* ZrTiSi4 in #38: DFT-r2SCAN elastic constant C44 116 GPa, elastic constant C55 120 GPa, elastic constant C66 132 GPa
* Mo6SbS8 in R-3: DFT-r2SCAN elastic constant C15 6.6 GPa
* C6H8BaO10S2 in #2: r2SCAN+rVV10 elastic constant C24 -3.0 GPa, elastic constant C25 2.9 GPa, elastic constant C26 4.9 GPa, elastic constant C34 6.1 GPa, elastic constant C35 -2.9 GPa, elastic constant C36 -1.9 GPa
* Li3BN2 in I41/amd: DFT-r2SCAN elastic constant C11 163 GPa, elastic constant C12 70.5 GPa, elastic constant C13 31.9 GPa, elastic constant C33 101 GPa, elastic constant C44 42.1 GPa, elastic constant C66 47.8 GPa
* Sr2Mg3Rh2 in C2/m: DFT-r2SCAN elastic constant C11 69.1 GPa, elastic constant C12 27.5 GPa, elastic constant C13 28.3 GPa, elastic constant C22 75.7 GPa, elastic constant C23 47.7 GPa, elastic constant C33 75.2 GPa
* TaGa2Al in #139: DFT-r2SCAN elastic constant C11 269 GPa, elastic constant C12 92.3 GPa, elastic constant C13 67.8 GPa, elastic constant C33 279 GPa, elastic constant C44 95.2 GPa, elastic constant C66 123 GPa
* VN3S2Br2 in #2: r2SCAN+rVV10 elastic constant C45 1.0 GPa, elastic constant C46 1.9 GPa, elastic constant C56 -1.6 GPa
* K2Ce2NpS6 in C2/m: r2SCAN+rVV10 elastic constant C11 82.1 GPa, elastic constant C12 23.4 GPa, elastic constant C13 17.3 GPa, elastic constant C22 83.6 GPa, elastic constant C23 16.8 GPa, elastic constant C33 41.7 GPa
* Rb2Cu(SO4)2·6H2O in #14: DFT-r2SCAN elastic constant C11 43.0 GPa, elastic constant C12 19.1 GPa, elastic constant C13 25.6 GPa, elastic constant C22 41.8 GPa, elastic constant C23 16.0 GPa, elastic constant C33 39.5 GPa
* Rh4SiSb3 in #6: DFT-r2SCAN elastic constant C46 3.3 GPa
* spinel ZnCr2S4 in #227: DFT-r2SCAN elastic constant C11 145 GPa, elastic constant C12 72.0 GPa, elastic constant C44 55.9 GPa
* La3Rh2In3 in #12: DFT-r2SCAN elastic constant C11 98.7 GPa, elastic constant C12 50.6 GPa, elastic constant C13 30.2 GPa, elastic constant C22 115 GPa, elastic constant C23 38.5 GPa, elastic constant C33 139 GPa
* Sc7C2Cl10 in C2/m: DFT-r2SCAN elastic constant C11 60.9 GPa, elastic constant C12 18.0 GPa, elastic constant C13 21.7 GPa, elastic constant C22 118 GPa, elastic constant C23 13.9 GPa, elastic constant C33 48.7 GPa
* Ca2SnBi6 in C2/m: r2SCAN+rVV10 elastic constant C44 31.8 GPa, elastic constant C55 16.2 GPa, elastic constant C66 14.1 GPa, elastic constant C15 7.2 GPa, elastic constant C25 -4.8 GPa, elastic constant C35 4.3 GPa
* Sc4RuPt2 in R-3m: DFT-r2SCAN elastic constant C11 193 GPa, elastic constant C12 85.8 GPa, elastic constant C13 93.6 GPa, elastic constant C33 170 GPa, elastic constant C44 62.9 GPa, elastic constant C14 17.3 GPa
* CrAu5 in C2/m: DFT-r2SCAN elastic constant C46 -10.5 GPa